PBEsol gives SnWO5 (tin tungsten oxide) in Pm ((001) in-plane biaxial strain of -0.5%) a strain energy of 0.790 meV/atom and a ⟨σ∥⟩ (tension positive) of -1.448 GPa. MACE-MPA-0 (machine-learned potential) gives SnSiC2 in P3m1 ((0001) in-plane biaxial strain of -0.75%) a cell volume per atom of 13.4 Å3/atom. PBEsol predicts that CoF2 in P42/mnm has a theoretical density of 4.696 g/cc and a unit-cell parameter a of 4.652 Å. In the lab, CoF2 (P42/mnm) shows a density of 4.46 g/cm³ (tetragonal) and a = 4.695, c = 3.177 Å (rutile). PBEsol predicts that Mg3SeTe2 in Imm2 (+3% [100] uniaxial strain) has a static εr of 7.9. PBE+rVV10L gives CdHgBe2S4 (cadmium mercury beryllium sulfide) in P3m1 (-1.5% [0001] uniaxial strain) a cell volume per atom of 19.7 Å3/atom. PBE gives SnSi3O8 in C2 an enthalpy of formation of -2.31 eV per atom. PBEsol gives SnSiGe2 in R3m ((10-10) in-plane biaxial strain of +2%, no out-of-plane cell relaxation) a mean nearest-neighbour (NN) spacing of 2.492 Å, a minimum first-shell coordination distance d_min of Ge of 2.430 Å and a maximum first-shell Ge–neighbour separation r_max of 2.692 Å. GFN1-xTB (tight binding) gives In2GaAlN4 (indium gallium aluminum nitride) in Pc ((001) in-plane biaxial strain of -1.6%) a strain energy of 4.037 meV/atom and a ⟨σ∥⟩ (tension positive) of -2.832 GPa. PBE+U predicts that GdEuP6 (gadolinium europium phosphide) in C2/m has a unit-cell parameter a of 11.25 Å, a unit-cell parameter b of 7.465 Å, a c-axis lattice parameter of 8.223 Å and a ∠(a, c) of the conventional cell of 107.4 °. PBEsol predicts that rock-salt YAs in Fm-3m has a DOS near EF (about ±0.2 eV) of 0.118 states/eV per atom, a modulus of rigidity (Hill average) of 53.85 GPa, a polycrystalline Young's modulus (Hill) of 132.7 GPa, an elastic tensor component C11 of 200.3 GPa, an elastic tensor component C12 of 23.94 GPa and an elastic tensor component C44 of 38.26 GPa. optB86b-vdW gives fcc Ti a computed bandgap energy of 0.00 eV. Experiment gives Ti (hexagonal) a band gap of 0 eV (a metal, no gap). LDA predicts that α-quartz SiO2 in P3121 (remark: doubtful: it includes the strain energy of another functional's geometry) has an enthalpy of formation of -3.17 eV per atom. Measurements on SiO2 (P3121) find a formation enthalpy of -911 kJ/mol (α quartz, 298.15 K).